First-principles data

tetragonal MgVO2 (space group I41/amd, No. 141) was studied in r²SCAN, where its magnetic moment equals 0.00 Bohr magnetons per atom.

Within r2SCAN+rVV10, orthorhombic Sc4As3(001) (space group Pnma, No. 62) is found to have a surface energy of 1.34 J m⁻².

Within r²SCAN, triclinic MgAl2SnO6 (space group P1, No. 1) is found to have a V/N of 10.4 Å^3/atom.

Within r2SCAN+U, monoclinic BaVO(H2PO4)(PO4)·H2O (space group P21/c, No. 14) (remark: the magnetic order is undecided) is found to have a largest atomic magnetic moment of 0.72 Bohr magnetons, a μ0M of 0.06 T and an energy of the lowest non-ferromagnetic order relative to the ferromagnetic state of 0.0 meV per magnetic atom.

hexagonal WMo6Re2C9 (space group P-6m2, No. 187) was studied in r²SCAN, where its G-modulus equals 281.1 GPa and its Young's modulus of elasticity equals 678 GPa.

orthorhombic Ba3PdSe4 (space group Pmmm, No. 47) was studied in r2SCAN+rVV10, where its V/N equals 31.6 Å^3/atom.

Within r²SCAN, monoclinic ScNi2Pd4 (space group P21/m, No. 11) (remark: the magnetic order is undecided) is found to have a magnetic moment of 0.23 Bohr magnetons per atom.

Within r²SCAN, modderite (cobalt arsenide) is found to have a magnetic moment of 0.17 Bohr magnetons per atom.

Within r2SCAN+rVV10, rock-salt zirconium monosulfide (space group Fm-3m, No. 225) is found to have a ΔHf of -1.61 eV per atom.

orthorhombic Sr2IrO5 (space group Pna21, No. 33) was studied in HSE, where its calculated direct band gap equals 2.12 eV.

Within r2SCAN+rVV10, the (11-2) surface of BiAuSe2 (space group C2/m) (remark: perhaps lowered by a distortion) is found to have a surface energy of 0.34 J m⁻².

Within r²SCAN, hexagonal ScMo2N3 (space group P63/mcm, No. 193) is found to have a ΔHf of -0.92 eV per atom.